Computed values

thermal ALD of Ru on Ru(101̄1) using Ru(Me-amd)2(CO)₂ followed by O₃ and then H₂, doses: 10 Pa for 2 s then 100 Pa for 10 s then 100 Pa for 10 s, with 5 s purges, Me-amd: N,N'-dimethylacetamidinate / a mean-field microkinetic model on r2SCAN+rVV10//rev-vdW-DF2 (worse than guessing on published processes) (remark: this model missed its lab check; the precursor already loosens a ligand as it lands; the model has no sink for the precursor's carbon, so any that stays limits growth; saturation is unsure, as dense layers rebuild the surface; self-limited growth) / net growth per cycle (GPC) of Ru at 200 °C 0.21 atoms/nm² / net growth per cycle (GPC) of Ru at 300 °C 3.2 atoms/nm² / net growth per cycle (GPC) of Ru at 400 °C 3.8 atoms/nm²